DFT results

compound & space group & theory & result \\
\hline
CrVS4 & P2/m & r²SCAN+rVV10 & cohesive energy 4.40 eV/atom \\
RbCoBr₃ & No. 123 & r²SCAN+rVV10 & cohesive energy 3.15 eV/atom \\
TaCoIr₂ & No. 123 & r²SCAN & cohesive energy 7.25 eV/atom \\
Mn₆Fe₃Ga & No. 109 & r²SCAN & cohesive energy 3.61 eV/atom; DOS at the Fermi level 0.701 per eV per atom \\
NaMoO₃ & No. 148 & r²SCAN & cohesive energy 5.12 eV/atom \\